ωB97X-D3(BJ) run on reaction Hf(N(CH₃)₂)4(g) + SiH₂Cl₂(g) → Hf(N(CH₃)₂)3(SiHCl₂)(g) + HN(CH₃)₂(g) finished: bond length r(Hf–N) (reactant 1, reacting bond) = 2.05 Å, Mayer bond order of the first reactant's reacting hafnium–nitrogen bond = 1.04, Hirshfeld stockholder charge of the first reactant's hafnium atom = 0.70 e, H–Si bond length (reacting bond, second reactant) = 1.47 Å, Mayer bond order of the reacting H-Si bond in the second reactant = 0.94